DFT results

PBEsol run on Hf₃Cu₂ (I4/mmm), at 4 GPa finished: cell volume per atom = 16.8 Å³/atom
HSE06 run on BaZrP₂O₈ (P3̄m1) finished: softest optical mode frequency at q = 0 (negative if unstable) = -38.88 1/cm
r2SCAN run on CaMnRhP2 (I-4m2), -1% uniaxial strain along [100] (remark: without LO-TO splitting) finished: highest-frequency Γ mode without LO–TO splitting = 397 1/cm
rVV10 run on Tl4BiSb3 (I4/mmm) finished: theoretical electronic band gap = 0.00 eV
r2SCAN+D3(BJ) run on ZnCdOS (Cc) finished: theoretical electronic band gap = 1.06 eV
r2SCAN run on LaYOs₄ (F4̄3m) finished: formation enthalpy = -0.13 eV per atom
HISS run on TaMoC₂ (P6̄) finished: theoretical electronic band gap = 0.00 eV
HSE06 run on SrRuHgH₆ (R3m) finished: theoretical minimum vertical band gap = 3.270 eV, hole effective mass (harmonic mean over directions) = 3.544 m_0
r2SCAN+SOC run on vacancy-ordered double perovskite Cs₂RuBr₆ finished: highest spin moment of any atom = 1.482 Bohr magnetons, highest atom-resolved orbital moment mL in absolute value = 0.306 Bohr magnetons
r2SCAN0 run on K₂NaAgO₂ (P4̄m2) finished: theoretical electronic band gap = 2.99 eV
r2SCAN run on MgGa₂Se₂STe (P1) finished: density ρ = 4.302 g cm⁻³, mean nearest-neighbour distance = 2.405 Å, unit-cell parameter a = 5.795 Å, b-axis lattice constant = 5.871 Å, c-axis length = 6.727 Å, average distance d_avg from Se to the 3 nearest atoms = 2.482 Å
HSE06+D3 run on orthorhombic antimony selenide (Pnma) finished: softest optical mode frequency at q = 0 (negative if unstable) = 15.08 1/cm